With harmonic transition-state theory on rev-vdW-DF2, we obtain for N2O* → N2* + O* on Ru(0001) precovered with 2.9 tmm nm⁻² (1.02 nm² cell, tmm: trimethylenemethane) (remark: this method missed its lab check on clean surfaces' barriers; the saddle has no imaginary mode on a rigid slab; the saddle is mainly another motion than the bond's breaking) a log10 of the forward rate constant in s⁻¹ at 200 °C of 10.5, a log10 of the forward rate constant in s⁻¹ at 300 °C of 11.1, a log10 of the forward rate constant in s⁻¹ at 400 °C of 11.4, a log10 of the reverse rate constant in s⁻¹ at 300 °C, per site at unit coverages of -11.1 and a log10 of the reactive sticking coefficient at 300 °C, neglecting site blocking by the layer of 0.0.